Task: estimate the r2SCAN meta-GGA result for a neutral V-on-Fe antisite (site 2 of 6) in VFe14Ir (Cmmm) (32-atom cell, from the pure elements) (remark: doubtful).
Answer: defect formation enthalpy ΔHf -0.41 eV

Task: estimate the DFT (PBEsol) result for a (100) slab of dysprosium iron silicide (DyFe4Si2) (P4_2/mnm, tetragonal) (7.0 Å film).
Answer: work function φ 4.65 eV